Computed values

GeO2 in Ima2; hybrid DFT (HSE06); theoretical minimum direct band gap 5.83 eV; theoretical band gap in the presence of spin-orbit coupling 5.65 eV; vs expt.: GeO2 (rutile, P42/mnm): optical gap = 5.35 eV (direct-allowed transition), band gap = 4.68 eV
Br5CoTl3 in I4/mcm; hybrid DFT (HSE06); theoretical minimum direct band gap 3.18 eV; theoretical band gap in the presence of spin-orbit coupling 3.02 eV
CdGa4Sb4S in R3m; hybrid DFT (HSE06); theoretical minimum direct band gap 0.76 eV; theoretical band gap in the presence of spin-orbit coupling 0.52 eV; theoretical min. direct gap (incl. SOC) 0.52 eV
AcK3Se6Sm2 in C2/m; r2SCAN+rVV10 (remark: 4f levels left out); theoretical minimum direct band gap 2.71 eV; theoretical band gap in the presence of spin-orbit coupling 2.25 eV; theoretical min. direct gap (incl. SOC) 2.66 eV
BiCl4I in C2/c; hybrid DFT (HSE06); theoretical minimum direct band gap 3.27 eV; theoretical band gap in the presence of spin-orbit coupling 2.42 eV; theoretical min. direct gap (incl. SOC) 2.51 eV
Cl8Mg2PuRb in P-1; hybrid DFT (HSE06); theoretical minimum direct band gap 3.66 eV
Cl6InNaPa in P-31c; hybrid DFT (HSE06); theoretical minimum direct band gap 3.41 eV
AgF8La2 in C2/m; hybrid DFT (HSE06); theoretical minimum direct band gap 3.18 eV
orthorhombic Ca2Sn; GW (G0W0 from r2SCAN); theoretical minimum direct band gap 0.59 eV; spectral weight of the quasiparticle peak at the VBM 0.73; Z(CBM) 0.74; theoretical band gap in the presence of spin-orbit coupling 0.57 eV; theoretical min. direct gap (incl. SOC) 0.57 eV; vs expt.: band gap = 0.9 eV (298 K, from conductivity slope or optical absorption edge, not stated which)
La4OSe6V in P6_3mc; hybrid DFT (HSE06); theoretical minimum direct band gap 2.92 eV
Li2NpSe6Sn3 in C2/m; r2SCAN+rVV10; theoretical minimum direct band gap 0.70 eV; theoretical band gap in the presence of spin-orbit coupling 0.53 eV
C14H13N5O5 in P-1; hybrid DFT (HSE06); theoretical minimum direct band gap 2.62 eV; theoretical band gap in the presence of spin-orbit coupling 2.57 eV
CaCr2HfO6 in R3; hybrid DFT (HSE06); theoretical minimum direct band gap 4.66 eV; theoretical band gap in the presence of spin-orbit coupling 4.58 eV
Na3Se6Sm2Tm in C2/m; hybrid DFT (HSE06) (remark: 4f levels left out); theoretical minimum direct band gap 3.05 eV
C4H4O2N2 in P-1; hybrid DFT (HSE06); theoretical minimum direct band gap 3.56 eV; theoretical band gap in the presence of spin-orbit coupling 3.39 eV
F7MoRb2 in Pmn2_1; hybrid DFT (HSE06); theoretical minimum direct band gap 2.25 eV